| Crystal | Symmetry | Method | Theoretical largest energy gap near the Fermi level [eV] | Theoretical occupied-unoccupied gap [eV] |
|---|---|---|---|---|
| Na2SO3 (sodium sulphite) | P-3 | r2SCAN0 | 7.475 | 7.475 |